Within PBE0-D3(BJ)/SMD//B3LYP-D4 with 12 explicit outer waters, the aqueous half-reaction [RuF6]²⁻ + e⁻ ⇌ [RuF6]³⁻ (remark: the method's mean absolute error on like measurements is 0.19 V) is found to have a standard reduction potential vs. SHE of 0.30 V. Within scalar-relativistic r²SCAN, an isolated pair of neutral Zn and Os atoms (lowest electronic state found, spin-unrestricted) is found to have a number of spin-up minus spin-down electrons with the atoms 0.8 Å apart of 0.00, a number of spin-up minus spin-down electrons with the atoms 0.9 Å apart of 0.00, a number of spin-up minus spin-down electrons with the atoms 1 Å apart of 0.00, a number of spin-up minus spin-down electrons with the atoms 1.1 Å apart of 0.00, a number of spin-up minus spin-down electrons with the atoms 1.2 Å apart of 0.00 and a number of spin-up minus spin-down electrons with the atoms 1.3 Å apart of 0.00. the reaction cyclo[CH(SiCl3)CHCHCHCH]* → cyclo[CH(SiCl2)CHCHCHCH]* + Cl* on Si-terminated hexagonal MoSi2(10-11) was studied in RPBE//rev-vdW-DF2 (remark: the barrier may be too low, as DFT didn't follow the whole path), where its forward activation barrier from the adsorbed reactant equals 1.52 eV and its transition-state energy relative to the gas-phase reactant equals 1.30 eV. Within r²SCAN+rVV10, a Si atom (bonded to 2 N and 2 C) of intact adsorbed SiMe2(NMe2)2 on fluorinated (-111) surface of monoclinic HfO<sub>2</sub> with 18.3 F atoms per nm² (adsorbed at a surface density of 0.76 × 10¹⁴ per cm²) (remark: the surface is metastable, as it has a lower form; a bond of the surface opens) is found to have a shortest Si-N bond distance of 1.78 Å, a maximum Si–N bond length of 1.81 Å, a shortest Si-C bond distance of 1.85 Å, a maximum Si–C bond length of 1.86 Å and a vertical distance above the highest heavy atom of the adsorbate-free surface of 3.0 Å.